Calculated properties

- amorphous Al$_2$O$_3$/amorphous InGaZnO$_4$ heterostructure, Zn atom (bonded to 4 O at 1.87 to 2.16 Å; 2.3 Å from the defect's centre; 0.8 Å into the amorphous InGaZnO4 from the interface) at an O vacancy (charge +2; 0.2 Å into the amorphous InGaZnO4 from the interface) in a stack: DFT-HSE06 (remark: one small model of the interface; includes a wider rearrangement of the stack) ground-state IAO charge of Zn 1.54 e